DFT results

ScGa2AlN4 in Pm by PET-OMAD-S (machine-learned potential) => average volume per atom 11.8 A^3/atom
CaSc2ZrO6 in I-42m, at 5 gigapascals by rigid-ion Morse (force field) => average volume per atom 12.1 A^3/atom
CdPd6Au in P4/mmm by DFT (PBE) => mean density of states in a window of roughly ±0.2 eV centred on EF 1.025 states/eV per atom
Ta3SbSe10 in Pmm2 by DFT (PBEsol) => D_calc 5.801 g/cm³, average nearest-neighbour interatomic distance 2.515 Å, a-axis lattice constant 4.905 Å, b 5.143 Å, unit cell dimension c 16.50 Å, average distance from the Se site to its first coordination shell 2.591 Å
B2 FeCo in Pm-3m by DFT (PBEsol) => net magnetization 2.26 Bohr magnetons per atom; vs experiment: saturation moment per atom 2.5 μB (0 K)
vacancy-ordered double perovskite potassium hexabromostannate in Fm-3m, (110) biaxial strain, ε = -1.5% by RPBE => E_strained − E_unstrained 1.160 meV atom⁻¹, average in-plane stress (tensile positive) -0.340 GPa
V3Fe in Fm-3m by SevenNet-0 (machine-learned potential) (remark: without LO-TO splitting) => highest optical phonon frequency at Γ 183 1/cm
hexagonal close-packed ruthenium metal by r2SCAN+rVV10 => mean density of states in a window of roughly ±0.2 eV centred on EF 0.770 states/eV per atom